Calculated properties

Ca2C3 (space group C2/m); r²SCAN+rVV10; mass density 2.67 g cm⁻³; decomposition energy (negative if stable) -163 meV atom⁻¹; energy of cohesion 5.81 eV per atom
monoclinic LiMg2InF8 (space group P2/c); r²SCAN; mass density 4.01 g cm⁻³; decomposition energy (negative if stable) 22 meV atom⁻¹; energy of cohesion 4.57 eV per atom